Computed values

We ran HSEsol on cesium lithium zirconium sulfide (CsLiZrS3) (Cmcm) and found that its calculated direct band gap is 2.38 eV, its bandgap calculated with spin–orbit coupling (SOC) is 2.07 eV, its crystallographic density Dx is 3.83 g/cm³ and its energy relative to competing phases is 4 meV per atom.
When CuGaGeSiP4 (I-4) is calculated with HSE06, the calculated direct band gap is 1.72 eV, the bandgap calculated with spin–orbit coupling (SOC) is 1.53 eV, the crystallographic density Dx is 3.92 g/cm³ and the energy relative to competing phases is 2 meV per atom.
When ammonium chloride (P4/nmm) is calculated with HSE06, the calculated direct band gap is 6.60 eV.
When Ag2GaAlTe4 (I-42m) is calculated with HSE06, the calculated direct band gap is 0.91 eV.
We ran HSE06 on CoBO3 (R-3c) and found that its calculated direct band gap is 3.36 eV, its crystallographic density Dx is 5.05 g/cm³ and its energy relative to competing phases is 96 meV per atom.
When chalcopyrite-type BeSiP2 is calculated with r2SCANh, the calculated direct band gap is 1.93 eV, the crystallographic density Dx is 2.47 g/cm³ and the energy relative to competing phases is -156 meV per atom.
We ran HSE06 on PbSb2Te (R3m) and found that its calculated direct band gap is 0.59 eV.
We ran HSE06 on Ca6Sn2NF (Fm-3m) and found that its calculated direct band gap is 0.61 eV.
We ran HSE06 on calcium bismuth oxide (CaBiO3) (R3) and found that its calculated direct band gap is 2.28 eV.
We ran HSE06 on magnesium sulfide (MgS2) (Pa-3) and found that its calculated direct band gap is 3.78 eV.
When ordered Ge0.5Si0.5S2 (P-4m2) is calculated with HSE06, the calculated direct band gap is 2.80 eV and the bandgap calculated with spin–orbit coupling (SOC) is 2.47 eV.
We ran r2SCAN+U on magnesium iron niobium oxide (Mg2FeNb2O8) (C2/c) and found that its calculated direct band gap is 2.21 eV and its bandgap calculated with spin–orbit coupling (SOC) is 2.13 eV.
When hafnium tin oxide (Hf3SnO8) (P-43m) is calculated with PBEsol, the calculated direct band gap is 3.97 eV.
When barium silver phosphide (BaAgP) (P6_3/mmc) is calculated with HSE06, the calculated direct band gap is 1.18 eV.
We ran r2SCAN+U on NiPtRh2O6 (R3) and found that its calculated direct band gap is 1.60 eV.
We ran r2SCAN+U on K2Cu2(SeO3)3 (C2/m) and found that its calculated direct band gap is 1.41 eV.